LaIrSi₃ [I4mm] by LDA (remark: doubtful: it includes the strain energy of another functional's geometry) -> E_f -0.89 eV/atom
K₂TaAsO₆ [Fm3̄m] by r2SCAN -> theoretical direct gap E_g,dir 2.703 eV